Simulation summary

Within a tunnelling model on HSE06 with spin–orbit coupling, P in a void of the film (site 2, with 1 Ti and 4 Si as neighbours) at a contact of amorphous Ti0.50Si0.50 on Si, sample 1 is found to have a common logarithm of the specific contact resistance ρ_c in Ω·cm² of -9.15.